Relaxed structures from a DFT study of Si substituting for Al at the coincidence interface of IrAl(110) with O-terminated α-quartz SiO2(0001)

They can include metastable forms and reference structures, such as a clean host or a free molecule. Learned potentials proposed many of the starting structures, and made any amorphous part.

A slab (Al62Ir63O72Si31), relaxed in r2SCAN with the first 38 atoms held:
228
Lattice="0 8.4671 0 -14.9678 0 0 0 0 37.18" pbc="T T F"
Si -12.215 1.579 15.008
Si -9.733 5.807 15.061
Si -14.733 5.739 15.227
Si -7.29 1.727 15.259
Si -2.18 1.705 15.303
Si -4.706 5.992 15.285
O -13.592 0.952 15.493
O -0.994 4.904 15.822
O -10.976 5.304 15.922
O -5.91 1.82 16.134
O -8.476 5.984 16.102
O -3.346 6.146 16.165
O -8.473 1.477 16.342
O -11.264 1.665 16.34
O -3.3 1.253 16.43
O -0.937 1.65 16.403
O -5.817 5.534 16.43
O -13.713 5.913 16.502
Al -14.182 0.908 17.114
Al -2.096 5.154 17.146
Al -4.886 0.878 17.309
Al -7.585 5.045 17.321
Al -10.785 0.637 17.728
Al -10.874 5.057 17.655
Al -1.925 0.715 17.847
Al -7.863 0.76 17.882
Al -13.788 4.834 17.921
Ir -12.205 2.905 18.034
Al -4.857 4.988 17.969
Ir -9.213 7.127 18.039
Ir -6.293 2.949 18.109
Ir -0.476 2.998 18.096
Ir -9.199 3.079 18.081
Ir -3.297 3.081 18.127
Ir -3.395 7.19 18.108
Ir -12.468 7.272 18.088
Ir -6.241 7.305 18.103
Ir -0.278 7.27 18.103
O -8.78 2.974 6.512
O -11.355 7.248 6.542
O -6.07 7.25 6.509
O -13.943 2.916 6.646
O -3.562 3.076 6.628
O -1.343 7.327 6.62
O -4.603 2.253 7.547
O -7.075 6.504 7.53
O -2.258 6.455 7.623
O -9.658 2.239 7.652
O -12.176 6.41 7.651
O -14.812 2.133 7.756
Si -8.687 3.486 8.043
Si -11.266 7.683 8.097
Si -6.129 7.718 8.055
Si -13.863 3.382 8.193
Si -3.713 3.45 8.193
Si -1.346 7.672 8.2
O -6.766 0.639 8.501
O -9.307 4.871 8.516
O -11.974 0.529 8.651
O -14.523 4.74 8.699
O -4.416 4.792 8.687
O -2.051 0.508 8.787
O -7.415 3.152 8.981
O -9.956 7.381 8.993
O -12.587 3.053 9.121
O -4.962 7.349 9.107
O -0.109 7.289 9.159
O -2.581 3.053 9.274
Si -6.922 1.761 9.643
Si -9.427 6.001 9.657
Si -12.033 1.678 9.778
Si -14.524 5.913 9.804
Si -4.469 5.966 9.784
Si -2.072 1.654 9.914
O -10.565 1.951 10.394
O -5.517 2.027 10.406
O -13.038 6.184 10.369
O -3.013 6.208 10.444
O -7.995 6.26 10.369
O -0.61 1.886 10.551
O -8.014 1.248 10.713
O -10.499 5.493 10.756
O -13.054 1.2 10.944
O -0.547 5.469 11.017
O -5.509 5.553 10.955
O -3.106 1.205 11.085
Si -9.445 1.413 11.431
Si -11.937 5.698 11.454
Si -7.004 5.727 11.534
Si -4.591 1.52 11.634
Si -2.016 5.739 11.631
Si -14.476 1.465 11.662
O -9.861 8.438 12.019
O -12.393 4.292 12.091
O -7.498 4.297 12.093
O -5.232 0.205 12.311
O -2.581 4.402 12.342
O -14.946 0.128 12.434
O -9.312 2.476 12.639
O -11.838 6.822 12.607
O -14.355 2.671 12.729
O -1.96 6.902 12.747
O -4.508 2.665 12.775
O -6.985 6.782 12.765
Si -10.817 7.914 13.217
Si -8.435 3.673 13.255
Si -13.299 3.752 13.313
Si -6.14 7.971 13.447
Si -3.547 3.758 13.459
Si -0.988 7.941 13.508
O -11.606 0.706 13.804
O -9.402 4.804 13.839
O -14.096 4.982 13.963
O -7.147 0.54 14.161
O -1.945 0.604 14.171
O -4.499 4.86 14.161
O -12.371 3.078 14.432
O -9.951 7.267 14.401
O -7.511 3.117 14.465
O -2.626 3.065 14.602
O -5.148 7.373 14.592
O -0.202 7.2 14.694
Ir -9.326 0.697 20.05
Al -13.787 2.796 19.975
Al -10.787 2.823 20.024
Al -10.815 7.046 19.961
Al -1.824 7.048 20.03
Ir -12.288 0.704 20.076
Ir -6.334 0.719 20.11
Ir -3.339 0.71 20.079
Ir -0.349 0.744 20.088
Al -7.813 2.835 20.064
Al -4.823 2.811 20.081
Al -1.851 2.845 20.112
Ir -12.309 4.933 20.051
Ir -9.328 4.949 20.082
Ir -6.336 4.948 20.095
Ir -0.327 4.939 20.076
Ir -3.324 4.968 20.132
Al -7.813 7.041 20.059
Al -13.822 7.071 20.1
Al -4.831 7.073 20.112
Al -13.792 0.719 22.127
Al -10.828 0.71 22.131
Al -7.831 0.709 22.143
Al -1.842 0.715 22.129
Al -13.818 4.942 22.124
Al -10.803 4.947 22.129
Al -4.829 0.712 22.158
Ir -12.309 2.832 22.169
Ir -9.318 2.811 22.185
Ir -6.333 2.828 22.209
Ir -3.34 2.83 22.2
Ir -0.327 2.821 22.192
Al -7.836 4.951 22.155
Al -4.836 4.95 22.157
Al -1.822 4.951 22.162
Ir -12.302 7.045 22.174
Ir -9.331 7.067 22.186
Ir -6.335 7.055 22.208
Ir -3.325 7.056 22.21
Ir -0.344 7.071 22.184
Ir -12.308 0.705 24.269
Ir -9.327 0.708 24.288
Ir -6.338 0.697 24.276
Ir -3.33 0.693 24.254
Ir -0.326 0.699 24.257
Al -13.807 2.826 24.291
Al -10.82 2.823 24.28
Al -7.815 2.831 24.307
Al -4.828 2.825 24.299
Al -1.833 2.819 24.286
Ir -12.311 4.937 24.259
Ir -9.319 4.939 24.281
Ir -6.325 4.949 24.302
Ir -3.332 4.93 24.286
Ir -0.34 4.943 24.271
Al -13.804 7.056 24.27
Al -10.829 7.063 24.304
Al -7.838 7.058 24.299
Al -4.818 7.051 24.31
Al -1.829 7.053 24.319
Ir -0.34 2.821 26.347
Al -13.815 0.722 26.398
Al -10.824 0.709 26.441
Al -7.819 0.716 26.412
Al -4.858 0.694 26.371
Al -1.785 0.686 26.367
Ir -3.327 2.744 26.352
Ir -12.291 2.819 26.362
Ir -9.319 2.83 26.382
Ir -6.323 2.829 26.375
Al -13.811 4.924 26.379
Al -7.82 4.943 26.445
Al -1.889 4.93 26.43
Al -10.82 4.953 26.375
Ir -0.296 7.049 26.381
Ir -12.343 7.068 26.386
Ir -9.332 7.066 26.393
Ir -6.342 7.055 26.389
Ir -3.328 7.069 26.374
Al -4.777 4.923 26.451
Ir -3.319 0.639 28.375
Ir -12.358 4.894 28.417
Ir -0.308 4.911 28.42
Ir -9.324 0.728 28.504
Ir -6.264 0.749 28.47
Ir -12.318 0.818 28.5
Ir -0.374 0.816 28.471
Al -7.78 2.792 28.55
Ir -9.333 4.98 28.49
Ir -6.324 4.988 28.507
Al -13.847 2.825 28.591
Al -10.808 2.917 28.569
Ir -3.333 5.231 28.553
Al -10.936 7.017 28.566
Al -4.918 7.117 28.646
Al -1.628 7.102 28.638
Al -7.809 7.166 28.577
Ir -1.999 2.955 28.738
Ir -4.659 2.95 28.761
Ir -13.824 7.172 28.845
Si -13.796 5.408 30.25
Al -10.823 0.738 30.378
Al -4.741 1.185 30.422
Al -1.904 1.207 30.427
Al -7.858 4.98 30.372
Al -3.308 3.645 30.673

A slab (Al62Ir63O72Si31), relaxed in r2SCAN with the first 38 atoms held:
228
Lattice="0 8.4671 0 -14.9678 0 0 0 0 37.18" pbc="T T F"
Si -12.215 1.579 15.008
Si -9.733 5.807 15.061
Si -14.733 5.739 15.227
Si -7.29 1.727 15.259
Si -2.18 1.705 15.303
Si -4.706 5.992 15.285
O -13.592 0.952 15.493
O -0.994 4.904 15.822
O -10.976 5.304 15.922
O -5.91 1.82 16.134
O -8.476 5.984 16.102
O -3.346 6.146 16.165
O -8.473 1.477 16.342
O -11.264 1.665 16.34
O -3.3 1.253 16.43
O -0.937 1.65 16.403
O -5.817 5.534 16.43
O -13.713 5.913 16.502
Al -14.182 0.908 17.114
Al -2.096 5.154 17.146
Al -4.886 0.878 17.309
Al -7.585 5.045 17.321
Al -10.785 0.637 17.728
Al -10.874 5.057 17.655
Al -1.925 0.715 17.847
Al -7.863 0.76 17.882
Al -13.788 4.834 17.921
Ir -12.205 2.905 18.034
Al -4.857 4.988 17.969
Ir -9.213 7.127 18.039
Ir -6.293 2.949 18.109
Ir -0.476 2.998 18.096
Ir -9.199 3.079 18.081
Ir -3.297 3.081 18.127
Ir -3.395 7.19 18.108
Ir -12.468 7.272 18.088
Ir -6.241 7.305 18.103
Ir -0.278 7.27 18.103
O -8.783 2.974 6.511
O -11.353 7.25 6.539
O -6.069 7.251 6.506
O -13.941 2.915 6.643
O -3.561 3.073 6.626
O -1.343 7.323 6.618
O -4.602 2.25 7.546
O -7.074 6.503 7.527
O -9.659 2.238 7.65
O -12.173 6.409 7.647
O -2.258 6.452 7.622
O -14.809 2.132 7.754
Si -8.687 3.485 8.041
Si -11.265 7.683 8.095
Si -6.127 7.717 8.053
Si -13.86 3.381 8.19
Si -3.711 3.448 8.191
Si -1.346 7.67 8.197
O -6.766 0.636 8.502
O -9.306 4.87 8.515
O -11.973 0.527 8.652
O -14.52 4.74 8.696
O -4.415 4.789 8.686
O -2.049 0.507 8.782
O -7.415 3.15 8.978
O -9.953 7.38 8.99
O -12.582 3.053 9.116
O -4.96 7.347 9.104
O -0.108 7.288 9.156
O -2.58 3.051 9.272
Si -6.921 1.759 9.642
Si -9.426 6 9.655
Si -12.031 1.679 9.776
Si -14.522 5.912 9.802
Si -4.468 5.964 9.782
Si -2.072 1.652 9.911
O -10.563 1.951 10.391
O -5.516 2.028 10.404
O -13.037 6.184 10.368
O -3.012 6.206 10.442
O -7.994 6.26 10.367
O -0.61 1.882 10.55
O -8.012 1.249 10.714
O -10.498 5.494 10.755
O -13.053 1.205 10.943
O -0.546 5.468 11.013
O -5.508 5.553 10.953
O -3.106 1.201 11.081
Si -9.444 1.413 11.431
Si -11.936 5.699 11.453
Si -7.003 5.727 11.533
Si -4.59 1.52 11.632
Si -2.014 5.74 11.628
Si -14.475 1.467 11.661
O -9.861 8.439 12.018
O -12.391 4.293 12.091
O -7.499 4.297 12.092
O -5.233 0.207 12.31
O -2.579 4.405 12.344
O -14.941 0.13 12.437
O -9.312 2.477 12.638
O -11.837 6.823 12.606
O -14.355 2.674 12.726
O -1.956 6.906 12.742
O -4.505 2.666 12.771
O -6.984 6.782 12.764
Si -10.816 7.914 13.216
Si -8.434 3.673 13.255
Si -13.298 3.753 13.312
Si -6.14 7.972 13.446
Si -3.545 3.759 13.459
Si -0.986 7.943 13.507
O -11.605 0.706 13.804
O -9.402 4.804 13.839
O -14.095 4.983 13.962
O -7.147 0.54 14.161
O -1.943 0.604 14.17
O -4.498 4.86 14.161
O -12.371 3.077 14.431
O -9.95 7.266 14.4
O -7.51 3.116 14.464
O -2.626 3.065 14.601
O -5.147 7.372 14.59
O -0.203 7.199 14.694
Al -13.788 2.793 19.975
Al -10.786 2.821 20.023
Al -10.814 7.044 19.96
Al -1.824 7.046 20.029
Ir -12.288 0.702 20.075
Ir -9.325 0.694 20.05
Ir -6.334 0.717 20.113
Ir -3.339 0.708 20.082
Ir -0.35 0.743 20.088
Al -7.812 2.833 20.065
Al -4.823 2.808 20.083
Al -1.852 2.842 20.113
Ir -12.309 4.931 20.05
Ir -9.327 4.947 20.082
Ir -6.335 4.945 20.098
Ir -0.329 4.937 20.076
Ir -3.325 4.965 20.134
Al -7.812 7.038 20.06
Al -13.823 7.069 20.099
Al -4.831 7.07 20.113
Al -13.793 0.717 22.125
Al -10.828 0.707 22.13
Al -7.83 0.706 22.145
Al -1.841 0.712 22.131
Al -13.819 4.939 22.122
Al -10.803 4.943 22.128
Al -4.829 0.709 22.161
Ir -12.309 2.83 22.166
Ir -9.318 2.808 22.185
Ir -6.332 2.826 22.212
Ir -3.34 2.827 22.204
Ir -0.328 2.819 22.191
Al -7.835 4.947 22.158
Al -4.836 4.946 22.162
Al -1.823 4.947 22.164
Ir -12.301 7.042 22.171
Ir -9.331 7.064 22.186
Ir -6.334 7.051 22.211
Ir -3.326 7.053 22.213
Ir -0.345 7.068 22.182
Ir -12.307 0.702 24.263
Ir -9.327 0.704 24.287
Ir -6.337 0.693 24.28
Ir -3.33 0.69 24.261
Ir -0.328 0.697 24.254
Al -13.807 2.822 24.288
Al -10.823 2.82 24.278
Al -7.816 2.826 24.306
Al -4.827 2.821 24.307
Al -1.83 2.816 24.291
Ir -12.311 4.933 24.255
Ir -9.321 4.934 24.283
Ir -6.326 4.944 24.307
Ir -3.331 4.926 24.295
Ir -0.339 4.939 24.271
Al -4.816 7.047 24.314
Al -1.831 7.05 24.32
Al -13.804 7.054 24.262
Al -10.828 7.059 24.301
Al -7.84 7.054 24.299
Ir -0.334 2.816 26.35
Al -13.817 0.717 26.394
Al -10.827 0.704 26.441
Al -7.824 0.711 26.412
Al -4.858 0.691 26.375
Al -1.777 0.682 26.373
Ir -3.322 2.741 26.362
Ir -12.294 2.811 26.359
Ir -9.322 2.825 26.38
Ir -6.326 2.824 26.382
Al -13.805 4.927 26.379
Al -7.824 4.939 26.445
Al -1.88 4.93 26.437
Al -10.832 4.951 26.381
Ir -12.344 7.073 26.37
Ir -9.334 7.061 26.393
Ir -6.343 7.051 26.388
Ir -3.327 7.063 26.384
Ir -0.294 7.051 26.366
Al -4.774 4.919 26.459
Ir -3.316 0.621 28.384
Ir -12.342 4.887 28.409
Ir -0.311 4.894 28.398
Ir -9.332 0.719 28.506
Ir -6.273 0.748 28.477
Ir -12.332 0.801 28.496
Ir -0.358 0.822 28.478
Al -7.798 2.787 28.549
Ir -9.334 4.971 28.491
Ir -6.33 4.98 28.504
Al -13.83 2.833 28.608
Al -10.814 2.901 28.567
Ir -3.332 5.224 28.568
Al -10.957 7.009 28.564
Al -4.93 7.106 28.638
Al -1.591 7.088 28.643
Al -7.815 7.155 28.571
Ir -4.658 2.933 28.765
Ir -2.001 2.941 28.755
Ir -13.834 7.134 28.838
Al -10.843 0.722 30.372
Al -4.745 1.147 30.414
Al -1.887 1.165 30.427
Al -7.857 4.969 30.368
Al -13.796 5.341 30.362
Si -3.314 3.586 30.586

A slab (Al62Ir63O72Si31), relaxed in r2SCAN with the first 38 atoms held:
228
Lattice="0 8.4671 0 -14.9678 0 0 0 0 37.18" pbc="T T F"
Si -12.215 1.579 15.008
Si -9.733 5.807 15.061
Si -14.733 5.739 15.227
Si -7.29 1.727 15.259
Si -2.18 1.705 15.303
Si -4.706 5.992 15.285
O -13.592 0.952 15.493
O -0.994 4.904 15.822
O -10.976 5.304 15.922
O -5.91 1.82 16.134
O -8.476 5.984 16.102
O -3.346 6.146 16.165
O -8.473 1.477 16.342
O -11.264 1.665 16.34
O -3.3 1.253 16.43
O -0.937 1.65 16.403
O -5.817 5.534 16.43
O -13.713 5.913 16.502
Al -14.182 0.908 17.114
Al -2.096 5.154 17.146
Al -4.886 0.878 17.309
Al -7.585 5.045 17.321
Al -10.785 0.637 17.728
Al -10.874 5.057 17.655
Al -1.925 0.715 17.847
Al -7.863 0.76 17.882
Al -13.788 4.834 17.921
Ir -12.205 2.905 18.034
Al -4.857 4.988 17.969
Ir -9.213 7.127 18.039
Ir -6.293 2.949 18.109
Ir -0.476 2.998 18.096
Ir -9.199 3.079 18.081
Ir -3.297 3.081 18.127
Ir -3.395 7.19 18.108
Ir -12.468 7.272 18.088
Ir -6.241 7.305 18.103
Ir -0.278 7.27 18.103
O -8.783 2.972 6.507
O -11.35 7.25 6.534
O -6.067 7.25 6.501
O -13.937 2.915 6.638
O -3.558 3.071 6.622
O -1.34 7.322 6.613
O -4.598 2.248 7.543
O -7.07 6.501 7.522
O -9.656 2.236 7.648
O -12.17 6.409 7.643
O -2.253 6.449 7.618
O -14.805 2.131 7.749
Si -8.685 3.483 8.038
Si -6.123 7.715 8.048
Si -11.261 7.682 8.09
Si -13.855 3.38 8.185
Si -3.707 3.446 8.188
Si -1.341 7.668 8.192
O -6.762 0.634 8.498
O -9.303 4.867 8.513
O -11.969 0.526 8.649
O -14.516 4.738 8.693
O -4.411 4.786 8.684
O -2.045 0.504 8.779
O -7.41 3.148 8.971
O -9.949 7.379 8.984
O -12.578 3.051 9.111
O -4.955 7.345 9.097
O -0.102 7.287 9.149
O -2.575 3.048 9.268
Si -6.917 1.758 9.637
Si -9.422 6 9.651
Si -12.027 1.678 9.771
Si -14.517 5.911 9.797
Si -4.464 5.963 9.778
Si -2.068 1.649 9.907
O -10.559 1.95 10.387
O -5.512 2.026 10.399
O -13.032 6.181 10.363
O -3.008 6.204 10.438
O -7.989 6.258 10.361
O -0.606 1.879 10.547
O -8.009 1.249 10.709
O -10.493 5.497 10.752
O -13.049 1.206 10.94
O -5.504 5.554 10.949
O -0.541 5.47 11.009
O -3.103 1.201 11.077
Si -9.44 1.415 11.427
Si -11.931 5.701 11.45
Si -6.999 5.73 11.529
Si -4.585 1.523 11.629
Si -2.008 5.743 11.625
Si -14.47 1.469 11.659
O -9.856 8.443 12.019
O -12.385 4.297 12.093
O -7.494 4.302 12.093
O -5.228 0.214 12.315
O -2.571 4.412 12.349
O -14.933 0.136 12.442
O -9.308 2.481 12.631
O -11.835 6.828 12.6
O -14.352 2.68 12.719
O -1.951 6.914 12.733
O -4.499 2.674 12.762
O -6.981 6.789 12.756
Si -10.814 7.916 13.215
Si -8.432 3.675 13.253
Si -13.295 3.756 13.31
Si -6.137 7.974 13.445
Si -3.542 3.763 13.457
Si -0.982 7.946 13.506
O -11.603 0.706 13.805
O -9.401 4.803 13.841
O -14.093 4.984 13.963
O -7.146 0.539 14.163
O -1.941 0.605 14.171
O -4.497 4.86 14.162
O -12.372 3.077 14.43
O -9.95 7.265 14.398
O -7.509 3.115 14.462
O -2.626 3.064 14.6
O -5.148 7.371 14.589
O -0.204 7.198 14.693
Ir -9.325 0.696 20.049
Al -13.788 2.795 19.975
Al -10.786 2.822 20.024
Ir -12.309 4.932 20.05
Al -10.814 7.046 19.96
Al -1.824 7.048 20.03
Ir -12.288 0.703 20.074
Ir -6.334 0.719 20.111
Ir -3.339 0.709 20.08
Ir -0.349 0.744 20.087
Al -7.812 2.834 20.065
Al -4.823 2.81 20.082
Al -1.851 2.844 20.112
Ir -9.327 4.949 20.082
Ir -6.335 4.947 20.096
Ir -0.328 4.939 20.075
Ir -3.325 4.967 20.132
Al -7.813 7.04 20.06
Al -13.822 7.071 20.099
Al -4.831 7.072 20.113
Al -13.792 0.719 22.126
Al -10.828 0.709 22.129
Al -7.831 0.708 22.145
Al -1.841 0.715 22.13
Al -13.818 4.941 22.122
Al -10.802 4.945 22.128
Al -4.829 0.711 22.16
Ir -12.309 2.831 22.166
Ir -9.318 2.808 22.185
Ir -6.332 2.827 22.21
Ir -3.339 2.83 22.201
Ir -0.327 2.821 22.19
Al -7.836 4.949 22.157
Al -4.835 4.949 22.159
Al -1.822 4.95 22.162
Ir -12.301 7.043 22.171
Ir -9.331 7.066 22.185
Ir -6.334 7.053 22.21
Ir -3.325 7.055 22.211
Ir -0.344 7.07 22.181
Ir -12.305 0.704 24.264
Ir -9.328 0.705 24.287
Ir -6.338 0.695 24.279
Ir -3.33 0.693 24.255
Ir -0.326 0.7 24.253
Al -13.806 2.825 24.291
Al -10.823 2.821 24.282
Al -7.816 2.829 24.307
Al -4.827 2.823 24.303
Al -1.829 2.818 24.288
Ir -12.31 4.933 24.255
Ir -9.321 4.935 24.279
Ir -6.326 4.947 24.304
Ir -3.33 4.928 24.288
Ir -0.338 4.942 24.268
Al -4.817 7.05 24.313
Al -13.803 7.056 24.263
Al -10.827 7.06 24.302
Al -7.84 7.055 24.3
Al -1.83 7.053 24.317
Ir -0.334 2.822 26.347
Al -13.813 0.717 26.396
Al -10.831 0.702 26.447
Al -7.825 0.713 26.412
Al -4.857 0.693 26.374
Al -1.778 0.686 26.37
Ir -3.323 2.742 26.356
Ir -12.295 2.807 26.366
Ir -9.32 2.823 26.38
Ir -6.324 2.827 26.377
Al -13.807 4.928 26.382
Al -7.822 4.94 26.443
Al -1.878 4.931 26.432
Al -10.83 4.951 26.381
Ir -12.343 7.071 26.372
Ir -9.33 7.064 26.391
Ir -6.344 7.052 26.391
Ir -3.327 7.068 26.374
Ir -0.295 7.051 26.363
Al -4.774 4.921 26.451
Ir -3.316 0.63 28.378
Ir -12.341 4.885 28.409
Ir -0.318 4.909 28.404
Ir -9.37 0.722 28.529
Ir -6.275 0.747 28.47
Ir -12.298 0.809 28.538
Ir -0.355 0.82 28.47
Al -7.792 2.784 28.547
Ir -9.327 4.976 28.488
Ir -6.322 4.985 28.505
Ir -3.329 5.228 28.549
Al -13.842 2.835 28.611
Al -10.806 2.92 28.581
Al -10.961 7.005 28.586
Al -4.921 7.113 28.641
Al -1.603 7.099 28.643
Al -7.822 7.168 28.574
Ir -1.998 2.949 28.747
Ir -4.66 2.945 28.76
Ir -13.826 7.15 28.824
Si -10.833 0.752 30.353
Al -4.742 1.176 30.417
Al -1.893 1.193 30.424
Al -7.855 4.981 30.366
Al -13.784 5.359 30.356
Al -3.315 3.643 30.672

A slab (Al62Ir63O72Si31), relaxed in r2SCAN with the first 38 atoms held:
228
Lattice="0 8.4671 0 -14.9678 0 0 0 0 37.18" pbc="T T F"
Si -12.215 1.579 15.008
Si -9.733 5.807 15.061
Si -14.733 5.739 15.227
Si -7.29 1.727 15.259
Si -2.18 1.705 15.303
Si -4.706 5.992 15.285
O -13.592 0.952 15.493
O -0.994 4.904 15.822
O -10.976 5.304 15.922
O -5.91 1.82 16.134
O -8.476 5.984 16.102
O -3.346 6.146 16.165
O -8.473 1.477 16.342
O -11.264 1.665 16.34
O -3.3 1.253 16.43
O -0.937 1.65 16.403
O -5.817 5.534 16.43
O -13.713 5.913 16.502
Al -14.182 0.908 17.114
Al -2.096 5.154 17.146
Al -4.886 0.878 17.309
Al -7.585 5.045 17.321
Al -10.785 0.637 17.728
Al -10.874 5.057 17.655
Al -1.925 0.715 17.847
Al -7.863 0.76 17.882
Al -13.788 4.834 17.921
Ir -12.205 2.905 18.034
Al -4.857 4.988 17.969
Ir -9.213 7.127 18.039
Ir -6.293 2.949 18.109
Ir -0.476 2.998 18.096
Ir -9.199 3.079 18.081
Ir -3.297 3.081 18.127
Ir -3.395 7.19 18.108
Ir -12.468 7.272 18.088
Ir -6.241 7.305 18.103
Ir -0.278 7.27 18.103
O -8.784 2.973 6.512
O -11.352 7.252 6.54
O -6.068 7.253 6.507
O -13.94 2.916 6.643
O -3.562 3.073 6.628
O -1.344 7.321 6.619
O -4.603 2.249 7.548
O -7.073 6.504 7.526
O -12.173 6.41 7.647
O -2.258 6.451 7.624
O -9.66 2.238 7.653
O -14.809 2.133 7.754
Si -8.688 3.485 8.043
Si -11.264 7.683 8.096
Si -6.127 7.717 8.053
Si -13.859 3.382 8.19
Si -3.712 3.447 8.193
Si -1.346 7.67 8.198
O -6.767 0.636 8.504
O -9.305 4.87 8.516
O -11.974 0.527 8.654
O -14.519 4.74 8.697
O -4.416 4.789 8.687
O -2.049 0.507 8.783
O -7.415 3.15 8.979
O -9.953 7.38 8.991
O -12.582 3.053 9.117
O -4.96 7.347 9.105
O -0.108 7.289 9.158
O -2.581 3.05 9.274
Si -6.921 1.76 9.643
Si -9.426 6.001 9.656
Si -12.031 1.68 9.777
Si -14.522 5.912 9.803
Si -4.468 5.964 9.784
Si -2.072 1.651 9.912
O -10.562 1.951 10.392
O -5.515 2.028 10.405
O -13.037 6.184 10.369
O -3.012 6.206 10.443
O -7.994 6.26 10.368
O -0.61 1.881 10.551
O -8.012 1.25 10.716
O -10.498 5.494 10.755
O -13.053 1.206 10.945
O -0.546 5.468 11.014
O -5.508 5.554 10.954
O -3.106 1.2 11.082
Si -9.444 1.414 11.432
Si -11.936 5.699 11.454
Si -7.003 5.727 11.534
Si -4.59 1.52 11.633
Si -2.014 5.74 11.629
Si -14.475 1.467 11.662
O -9.861 8.439 12.018
O -12.392 4.292 12.09
O -7.499 4.297 12.092
O -5.234 0.207 12.31
O -2.579 4.405 12.345
O -14.94 0.13 12.438
O -9.313 2.477 12.639
O -11.837 6.823 12.606
O -14.357 2.675 12.726
O -1.956 6.906 12.742
O -4.504 2.666 12.772
O -6.984 6.782 12.765
Si -10.816 7.914 13.217
Si -8.435 3.673 13.255
Si -13.299 3.753 13.312
Si -6.14 7.971 13.447
Si -3.545 3.759 13.459
Si -0.986 7.943 13.508
O -11.605 0.706 13.805
O -9.402 4.803 13.839
O -14.094 4.984 13.963
O -7.147 0.54 14.162
O -1.944 0.605 14.17
O -4.499 4.86 14.162
O -12.372 3.077 14.431
O -9.95 7.266 14.4
O -7.509 3.116 14.464
O -2.626 3.065 14.602
O -5.147 7.372 14.591
O -0.203 7.2 14.695
Al -13.789 2.794 19.974
Al -10.786 2.821 20.022
Al -10.814 7.045 19.96
Al -1.825 7.047 20.03
Ir -12.287 0.702 20.075
Ir -9.325 0.694 20.052
Ir -6.334 0.717 20.112
Ir -3.339 0.708 20.081
Ir -0.351 0.743 20.087
Al -7.811 2.833 20.064
Al -4.823 2.809 20.082
Al -1.852 2.843 20.111
Ir -12.309 4.931 20.051
Ir -9.327 4.948 20.084
Ir -6.335 4.946 20.098
Ir -0.329 4.938 20.076
Ir -3.326 4.966 20.134
Al -7.812 7.039 20.06
Al -13.823 7.069 20.099
Al -4.831 7.071 20.114
Al -13.794 0.718 22.124
Al -10.828 0.707 22.129
Al -7.829 0.706 22.144
Al -1.842 0.713 22.131
Al -13.821 4.94 22.12
Al -10.802 4.944 22.128
Al -4.828 0.709 22.161
Ir -12.309 2.83 22.165
Ir -9.317 2.808 22.186
Ir -6.331 2.826 22.211
Ir -3.34 2.828 22.203
Ir -0.329 2.82 22.189
Al -7.833 4.948 22.157
Al -4.835 4.948 22.162
Al -1.824 4.949 22.164
Ir -12.302 7.042 22.172
Ir -9.33 7.064 22.19
Ir -6.334 7.052 22.212
Ir -3.326 7.054 22.214
Ir -0.345 7.069 22.183
Ir -12.308 0.704 24.263
Ir -9.324 0.705 24.294
Ir -6.338 0.693 24.281
Ir -3.33 0.691 24.259
Ir -0.326 0.699 24.255
Al -13.813 2.824 24.282
Al -10.822 2.819 24.273
Al -7.811 2.827 24.303
Al -4.825 2.822 24.304
Al -1.832 2.817 24.289
Ir -12.314 4.931 24.252
Ir -9.317 4.931 24.285
Ir -6.326 4.945 24.308
Ir -3.33 4.928 24.294
Ir -0.339 4.941 24.271
Al -4.817 7.047 24.316
Al -13.808 7.055 24.262
Al -10.826 7.059 24.297
Al -7.839 7.053 24.306
Al -1.829 7.052 24.323
Ir -0.331 2.821 26.346
Al -13.815 0.718 26.403
Al -10.83 0.684 26.422
Al -7.82 0.711 26.417
Al -4.856 0.691 26.373
Al -1.779 0.685 26.372
Ir -3.322 2.743 26.357
Ir -12.286 2.813 26.358
Ir -9.338 2.823 26.397
Ir -6.329 2.825 26.377
Al -13.809 4.93 26.389
Al -1.875 4.931 26.44
Al -10.836 4.972 26.353
Ir -6.347 7.05 26.396
Ir -12.345 7.068 26.368
Ir -9.335 7.056 26.412
Ir -3.327 7.066 26.38
Ir -0.29 7.054 26.372
Al -7.826 4.937 26.451
Al -4.777 4.92 26.462
Ir -3.317 0.639 28.377
Si -10.826 2.909 28.429
Ir -12.317 4.825 28.412
Ir -0.308 4.929 28.414
Ir -6.264 0.742 28.473
Ir -9.349 0.765 28.501
Ir -0.358 0.797 28.474
Ir -12.302 0.895 28.501
Ir -9.372 4.91 28.49
Ir -6.344 4.988 28.516
Al -13.91 2.839 28.64
Al -7.75 2.786 28.565
Ir -3.327 5.224 28.557
Al -10.992 7.02 28.585
Al -4.916 7.11 28.645
Al -1.611 7.097 28.646
Al -7.829 7.172 28.574
Ir -4.66 2.948 28.765
Ir -1.992 2.949 28.754
Ir -13.753 7.158 28.834
Al -10.821 0.829 30.404
Al -4.738 1.18 30.424
Al -1.893 1.188 30.426
Al -7.885 4.994 30.373
Al -13.769 5.371 30.361
Al -3.312 3.635 30.681
